MoZr$_{5}$ in No. 123, (101) surface, d$_{slab}$ = 6.4 Å | r²SCAN | mean distance to the nearest neighbour 2.824 Å | distance between the film's outermost nuclei 5.396 Å | shortest distance between two atoms 2.620 Å
CuCNS in No. 186, Al-on-Cu substitution (AlCu), 1 out of 18 | GAM | net spin moment of the cell 2 μB | largest spin moment on one atom 0.142 μB
CsCrTe2 in R3m, neutral Cs vacancy, 28-atom cell | LDA (remark: doubtful: the moment doesn't fit the electron count, so bands are partly filled on this k-mesh) | net spin moment of the cell 20.44 μB | largest spin moment on one atom 3.413 μB
CdPb$_{2}$Se$_{2}$Te in No. 71, (010) surface, d$_{slab}$ = 12.1 Å | HSE | theoretical smallest direct gap 0.776 eV
rhombohedral barium titanate in No. 160, Rh-on-Ti substitution (RhTi), 1 out of 7 | r²SCAN | theoretical widest gap near the Fermi level 1.810 eV | theoretical gap between filled and empty levels 0.000 eV; vs experiment: undoped BaTiO3 (perovskite, P4mm): band gap = 3.3 eV (approximate)
Nb5Se4 in I4/m, S substituting for Se, 1 in 12 | r²SCAN+SOC | density of states within about 0.4 eV of the Fermi level 0.524 states/eV per atom
ZrNa$_{2}$Ge$_{2}$SO$_{6}$ in No. 2, pair arrangement: intermediate | MACE-MPA-0 (machine-learned potential) | interaction energy of the pair (negative for attraction) -0.310 eV
Fr$_{2}$Sb$_{2}$As in No. 69 | HSE | mean electron effective mass 1.30 m_e
Rb2H2SeO2Cl4 in Cmc21, N substituting for O (3-fold site), 1 in 8 | GGA-PBEsol (remark: doubtful: the cell's symmetry or starting geometry may have kept it from a lower structure) | largest spin moment on one atom 0.136 μB
Co$_{6}$BSiGe in No. 174 | r²SCAN (remark: doubtful) | volume 10.4 Å³/atom
CoLa in No. 194, Au-on-Co substitution (AuCo), 1 out of 16 | HISS (remark: doubtful) | net spin moment of the cell 8.1 μB
GaNi$_{3}$Mn, (110)-cut slab, ca. 8 Å thick, in the ordered crystal's own setting, outermost Ni sites occupied by Pd | HISS | density of states within about 0.2 eV of the Fermi level 0.228 states/eV per atom | spin polarisation near the Fermi level 2.84 % | largest spin moment on one atom 4.215 μB
NiPdCoFe in No. 99 | EAM (force field) | bulk modulus 166 GPa
Mo$_{2}$WTaSe$_{8}$ in No. 44, Ga-on-Mo substitution (GaMo), 1 out of 4 | r²SCAN+D3(BJ) | substitution energy 3.80 eV
NbCoTe2 in P3m1 | r²SCAN+D3(BJ) | formation energy -0.45 eV/atom
Cu2HgIn2S5 in P1, Al substituting for In (site 1 of 2), 1 in 8 | optPBE-vdW | theoretical gap between filled and empty levels 0.000 eV
SnAu$_{3}$Ag in No. 8 | WC (remark: doubtful: it includes the strain energy of another functional's geometry) | energy of mixing from Ag4Sn and Au4Sn in the I4/m structure -34.60 meV/atom
BaSiO$_{3}$ (barium metasilicate) in No. 19, S-on-O substitution (SO) (site 2 of 3), 1 out of 24 | r²SCAN+D3(BJ) | substitution energy 2.92 eV
CaFAt, nanosheet | GAM | theoretical widest gap near the Fermi level 3.099 eV | theoretical gap between filled and empty levels 3.099 eV
Zn$_{4}$Ge$_{4}$SiAs$_{7}$ in No. 1, pair in the close arrangement | r²SCAN (remark: doubtful) | interaction energy of the pair (negative for attraction) -0.098 eV
BiSr$_{4}$Br$_{5}$ in No. 12 | MGGAC | mean electron effective mass 0.49 m_e
Cu$_{5}$Ni$_{4}$ in No. 139, (100) surface, d$_{slab}$ = 11.2 Å | GGA-PBEsol | work function 4.63 eV
Co2Pt2Ni3 in C2/m, (100) surface, 8.0 Å film | r²SCAN | density of states within about 0.2 eV of the Fermi level 0.937 states/eV per atom | spin polarisation near the Fermi level -70.20 % | largest spin moment on one atom 2.188 μB
Sn$_{2}$VBaF$_{8}$ in No. 2, (110) surface, d$_{slab}$ = 10.4 Å | HISS (remark: doubtful: the run may have ended in a false, metastable or unconverged electronic or spin state) | theoretical band gap 0.00 eV
AlIn$_{2}$As$_{3}$ in No. 5 | LAK (remark: doubtful: it includes the strain energy of another functional's geometry) | formation energy -0.48 eV/atom
Ba$_{2}$SiS$_{4}$ (barium thiosilicate) in No. 11, neutral Li interstitial (Li$_{\mathrm{i}}$), supercell of 28 atoms | r²SCAN+D3(BJ)-ATM | theoretical gap between filled and empty levels 0.000 eV
AgRuScY in No. 99, (110) surface, d$_{slab}$ = 7.0 Å | optB88-vdW | work function 3.28 eV
Ti$_{2}$Hf$_{3}$Sb$_{3}$ in No. 193, neutral Sb on the Ti site (SbTi), supercell of 32 atoms | r²SCAN | mean outward shift of the defect site's first shell of neighbours 0.097 Å | largest shift of a host atom 0.167 Å
SbTe in No. 164, Ga-on-Sb substitution (GaSb) (site 2 of 3), x_Ga = 5.56% | HSE06+D3(BJ) | theoretical gap between filled and empty levels 0.000 eV
AlGa$_{3}$InP$_{4}$Sb in No. 6 | GGA-PBEsol | energy of mixing from In4AlP4Sb and Ga4AlP4Sb in the R3m structure -0.597 meV/atom
CoFeLa$_{2}$CGe$_{2}$ in No. 8, (010) surface, d$_{slab}$ = 4.0 Å | GGA-PBEsol | surface energy 1.67 J/m2
Co$_{3}$Fe$_{5}$ in No. 139, (100) surface, d$_{slab}$ = 7.9 Å | HISS (remark: doubtful: the cells may be in different spin or electronic states, so their differences needn't come from the stated change) | work function 4.30 eV